First-principles data

We ran HSE03+SOC on the (110) surface of TaPt2 (space group I4/mmm) (4.8 Å film) (remark: doubtful: it includes the strain energy of another functional's geometry) and found that its surface energy is 1.92 J/m². When Y2CoZn(110) (space group Fm-3m) (9.6 Å thick film) is calculated with PBEsol, the density of states within about 0.2 eV of the Fermi level is 0.981 states/eV per atom. We ran PBEsol on Ca2Au3Zn6(10-10) (space group P-62m) (19.8 Å thick film) and found that its work function is 3.82 eV. When BiAlO3(001) (space group Pcca) (9.8 Å thick film) is calculated with WC (remark: doubtful: it includes the strain energy of another functional's geometry), the surface energy is 1.53 J/m². We ran r²SCAN on Sr2ZnPAs (space group Cmc2_1) and found that its lowest optical phonon at the zone centre (negative if imaginary) is 69.94 cm⁻¹. When a neutral C vacancy in Ti3HfCN3 (space group Amm2) (32-atom cell) is calculated with HSE06, the density of states within about 0.4 eV of the Fermi level is 0.306 states/eV per atom. We ran vdW-DF3-opt1 on Ca substituting for La (next to 6 La, 2 Mg and 6 Zn) in MgLa4Zn3 (space group Pmmm) (1 in 16) (remark: doubtful: it includes the strain energy of another functional's geometry) and found that its substitution energy is 0.07 eV. We ran SevenNet-0 (machine-learned potential) on PbVAsO6(11-20) (space group P312) (10.0 Å thick film) and found that its surface energy is 0.32 J/m². We ran PBEsol on a neutral Y-on-Rh antisite in Y2Ir3Rh (space group R-3m) (24-atom cell, from the pure elements) and found that its formation energy is 1.99 eV. When Y3Pt4Ge4 (space group C2/m) is calculated with r²SCAN, the density of states within about 0.4 eV of the Fermi level is 0.364 states/eV per atom. We ran r²SCAN on a neutral As-on-P antisite defect (site 3 of 4) in InGa5P4As2 (space group Cm) (simulation box of 36 atoms) and found that its mean outward shift of the defect site's first shell of neighbours is 0.059 Å and its largest shift of a host atom is 0.067 Å. We ran PBEsol on MgLa14Bi (space group P4/mmm) and found that its density of states within about 0.4 eV of the Fermi level is 1.358 states/eV per atom. When Sc3AlTe6 (space group R-3) is calculated with r²SCAN, the density is 5.271 g/cm³, the mean distance to the nearest neighbour is 2.847 Å, the lattice constant a is 7.145 Å, the lattice constant c is 19.82 Å, the mean distance from Sc to its 6 nearest neighbours is 2.931 Å and the mean distance from Al to its 6 nearest neighbours is 2.815 Å. We ran BLYP on a neutral vacancy on the Au sublattice (4-fold site) in La2Au3Zn4Ga (space group P-4m2) (simulation box of 30 atoms) and found that its density of states within about 0.4 eV of the Fermi level is 0.624 states/eV per atom. When ScCuSSe(110) (space group C2/m) (10.7 Å thick film) is calculated with HSEsol, the theoretical smallest direct gap is 2.342 eV. When LaScPd2(110) (space group P4/mmm) (4.8 Å thick film) is calculated with PBEsol, the density of states within about 0.2 eV of the Fermi level is 0.763 states/eV per atom. We ran LDA on a (110)-oriented film of YScAuAg (about 10 Å thick, with zinc in place of the outermost silver) and found that its work function is 3.73 eV. We ran HSE06+D3 on a sheet of Hf2TiS5Se (space group Cm) (2 layers) and found that its mean distance to the nearest neighbour is 2.487 Å, its height between the outermost atoms is 9.151 Å and its mean spacing of the layers is 6.102 Å. When an In-on-Ga substitution in Sc4RhPd2Ga (space group R-3m) (1/4 substitution) is calculated with r²SCAN, the substitution energy is 0.46 eV. When PdNi4Cu4(110) (space group I4/mmm) (10.7 Å thick film) is calculated with HSE06, the theoretical band gap is 0.00 eV. We ran TM on IrCo2Al4(0001) (space group R-3m) (6.5 Å thick film) and found that its work function is 4.45 eV. We ran r²SCAN on a C-on-N substitution in Ti2N (space group P-3m1) (1/9 substitution) and found that its lattice constant a is 2.998 Å, its lattice constant c is 4.791 Å, its mean distance from the doped site to its 6 nearest neighbours is 2.107 Å and its change in volume per atom is 0.738 %. When a neutral Si-on-Ag antisite in BaAgSi (space group Immm) (24-atom cell, from the pure elements) is calculated with r²SCAN+SOC (remark: doubtful: it includes the strain energy of another functional's geometry), the formation energy is -0.47 eV. When As4O2Se3S (space group Cm) is calculated with HSE06+D3, the mean distance from S to its nearest neighbour is 2.213 Å and the mean distance from Se to its nearest neighbour is 2.408 Å.